DFT results

Formula	Space group	System	Method	Substitution energy [eV]
ordered W$_{0.8}$Mo$_{0.2}$S$_{2}$	R3m	substitutional phosphorus on the sulfur site (site 5 of 10), 1/30 substitution	PET-MAD-S 1.6+D3(BJ) (machine-learned potential)	1.45
LaLu$_{2}$TaO$_{7}$	Cmcm	substitutional tungsten on the tantalum site, 1/4 substitution	r2SCAN+D3(BJ)	3.58